orthorhombic intermetallic CrPt2 [Cmmm]
functional: r2SCAN
modulus of rigidity (G): 108 GPa
Young's modulus E: 279 GPa

orthorhombic intermetallic LaPtSn2 [Cmcm]
functional: r2SCAN+rVV10
cell volume per atom: 25.0 A^3/atom

monoclinic strontium aluminate (SrAl2O4) [P21], interstitial Na
functional: a hydrogen-like model (on r2SCAN's band mass)
remark: a hydrogen-like estimate
donor transition level below the conduction band minimum: 0.08 eV
deepest defect level measured from the nearest band edge: 0.08 eV

orthorhombic ordered Hf0.5Ti0.5O2 [P21212]
functional: r2SCAN
energy of the self-trapped electron level below the conduction band edge: 1.26 eV
electron self-trapping energy: 0.48 eV
self-trapping energy of a metal- or metalloid-centered electron polaron: 0.48 eV

triclinic RbSb2Se4 [P-1]
functional: r2SCAN+rVV10
E_f: -0.59 eV atom⁻¹

monoclinic GaN5O14 [C2]
functional: r2SCAN+rVV10
separation between the STH level and the top of the valence band: 2.30 eV
EST(h⁺): 1.08 eV

CeNiRh2B [P4mm]
functional: r2SCAN
modulus of rigidity (G): 37 GPa
Young's modulus E: 104 GPa

(110)-oriented orthorhombic SSbSc2 surface [Pnma]
functional: r2SCAN+rVV10
surface energy γ: 1.15 J/m²

tetragonal intermetallic Li3Pu2Rh4 [I4/mmm]
functional: r2SCAN
remark: the magnetic order is undecided
net magnetization: 0.00 μB per atom

orthorhombic intermetallic YMg3Ga2 [Immm]
functional: r2SCAN
cell volume per atom: 21.7 A^3/atom

(11-24)-oriented hexagonal intermetallic ZrAgZn surface [P63/mmc]
functional: r2SCAN
surface energy γ: 1.50 J/m²

Fe47AlGe16 [I4/mmm]
functional: r2SCAN
bulk modulus B0: 159 GPa